[PBEsol] trigonal CoAl₂ [P3̄m1, #164]: net magnetic moment μ = 0.2 μB per atom
[PBEsol] Ni3Ga, (111) film, about 8 Å thick, with Al for the outermost Ga: net magnetic moment μ = 0.2 μB per atom
[PBEsol] orthorhombic CoNi₃B₂(110) surface [Fmm2, #42], 5.4 Å film: net magnetic moment μ = 0.2 μB per atom
[PBE] tetragonal Fe₂NiNO(110) surface [I4mm, #107], 5.9 Å film: net magnetic moment μ = 1.3 μB per atom
[PBEsol] güggenite (MgCu₂O₃), (010) facet, 9.5 Å film: net magnetic moment μ = 0.1 μB per atom
[PBE+D3(BJ)] VPt3Se8 [P-3m1]: net magnetic moment μ = 0.1 μB per atom
[PBE] hexagonal NbFe₆Ge₆(101̄1) surface [P6/mmm, #191], 3.8 Å film: net magnetic moment μ = 0.9 μB per atom
[PBEsol] hexagonal NiCu(112̄0) surface [P6̄m2, #187], 8.6 Å film: net magnetic moment μ = 0.2 μB per atom